Calculated properties

hexagonal lanthana [P-3m1, #164], Ti_La defect, μ_tot(q = +1) = 0 μB, μ_tot(q = 0) = 1 μB by HSE06 => transition level above valence band (+1/0) 4.08 eV, transition level below conduction band (+1/0) 1.16 eV
lanthanum interstitial in amorphous Na2Si2O5, averaged over the lowest-energy site in each cell by HSE06 on r2SCAN geometries (remark: not checked against measurements; a learned potential made the glass; a charge between them is left out, as it didn't stay on the guest) => transition level above valence band (+3/+1) 3.83 eV
monoclinic hafnia, Sn_Hf–N_i complex, most stable geometry for each charge state by HSE06 (remark: not checked against measurements) => transition level above valence band (0/-1) 2.52 eV, pressure coefficient of the transition level's height above the valence band (0/-1) 5 meV/GPa, pressure coefficient of the transition level's depth below the conduction band (0/-1) -5 meV/GPa
wurtzite aluminum nitride, Os_Al defect, μ_tot(q = 0) = 1 μB, μ_tot(q = -1) = 2 μB by HISS (remark: this method missed its lab check) => transition level above valence band (0/-1) 4.29 eV, transition level below conduction band (0/-1) 2.32 eV
corundum (aluminum oxide), Ca_Al–Si_Al complex, most stable geometry for each charge state by r2SCAN (remark: its two charges lie on unlike sites or axes; not checked against measurements) => transition level above valence band (0/-2) 6.55 eV, pressure coefficient of the transition level's height above the valence band (0/-2) 41 meV/GPa, pressure coefficient of the transition level's depth below the conduction band (0/-2) 8 meV/GPa
ordered Ga0.75Al0.25P [P-43m, #215], C_Al defect, ordered alloy by r2SCAN with HSE06 band edges (remark: a charge may not be stable; this method missed its lab check) => transition level above valence band (+1/0) 1.43 eV, transition level below conduction band (+1/0) 0.86 eV, transition level above valence band (0/-1) 1.54 eV, transition level below conduction band (0/-1) 0.75 eV
wurtzite GaN [P63mc], Li on Ga's site next to S on N's site, net spin 2 μB at charge +1 and 1 μB at charge 0 by HISS (remark: this method missed its lab check) => transition level above valence band (+1/0) 0.73 eV, transition level below conduction band (+1/0) 3.33 eV
ordered Hf0.5Zr0.5O2 [P2_1, #4], Rh_Zr defect, ordered alloy by DD-RSH-CAM (remark: less sure for a partly filled d or f shell) => transition level above valence band (+1/0) 1.66 eV, transition level below conduction band (+1/0) 5.06 eV, transition level above valence band (0/-1) 2.35 eV, transition level below conduction band (0/-1) 4.37 eV, transition level above valence band (-1/-2) 4.09 eV, transition level below conduction band (-1/-2) 2.63 eV
monoclinic zirconium dioxide [P2_1/c, #14], Cl_O defect, O sublattice position coordinated by 3 Zr atoms, mean separation 2.09 Å, total spin magnetization 0 μB (charge state +1), 1 μB (charge state 0) by r2SCAN (remark: this method missed its lab check) => transition level above valence band (+1/0) 4.05 eV, transition level below conduction band (+1/0) 0.11 eV
4H-silicon carbide, C-site Cl complexed with Si-site vanadium, most stable geometry for each charge state by HSE06 (remark: not checked against measurements) => transition level above valence band (+3/+2) 0.69 eV, pressure coefficient of the transition level's height above the valence band (+3/+2) 7 meV/GPa, pressure coefficient of the transition level's depth below the conduction band (+3/+2) -5 meV/GPa
HfSiO4 [I41/amd], Sc on Hf's site by HSE06 (remark: less sure for a partly filled d or f shell; a lower state may be missing; the host's gap may be too narrow; not checked against measurements) => transition level above valence band (+1/-1) 0.56 eV, transition level below conduction band (+1/-1) 6.68 eV
Si adatom defect in free-standing monolayer InSe by rev-vdW-DF2 (remark: the same atoms are lower as another defect; such values missed their lab check) => transition level above valence band (+1/0) 0.82 eV, transition level below conduction band (+1/0) 0.65 eV, transition level relative to the vacuum level (+1/0) -5.34 eV, transition level above valence band (0/-1) 1.59 eV, transition level below conduction band (0/-1) -0.13 eV, transition level relative to the vacuum level (0/-1) -4.56 eV
an adatom of Zr on free-standing monolayer 2H-MoTe2 by r2SCAN+rVV10 (remark: the same atoms are lower as another defect; such values missed their lab check) => transition level above valence band (0/-1) 1.21 eV, transition level below conduction band (0/-1) -0.03 eV, transition level relative to the vacuum level (0/-1) -3.87 eV
zinc-blende gallium phosphide [F-43m, #216], Mn_Ga defect, μ_tot(q = 0) = 4 μB, μ_tot(q = -1) = 5 μB by HISS (remark: this method missed its lab check) => transition level above valence band (0/-1) 0.27 eV, transition level below conduction band (0/-1) 2.28 eV; vs observed: GaP (F-43m): defect level above the valence band = 0.38775 eV (for Mn, acceptor, infrared absorption), defect level above the valence band = 400 meV (for Mn, acceptor, Ga site)
ordered Mg0.5Zn0.5O [Pmc2_1, #26], Mo_i defect, ordered alloy by DD-RSH-CAM (remark: a lower state may be missing; less sure for a partly filled d or f shell; the host's gap may be too wide; this method missed its lab check) => transition level above valence band (+3/+2) 3.77 eV, transition level below conduction band (+3/+2) 1.96 eV
3R-MoS2 [R3m], Ce on Mo's site by G0W0 from r2SCAN + r2SCAN+rVV10 relaxation energies (remark: less sure for a partly filled d or f shell; not converged with the cell's size; not checked against measurements) => transition level above valence band (-1/-2) 0.51 eV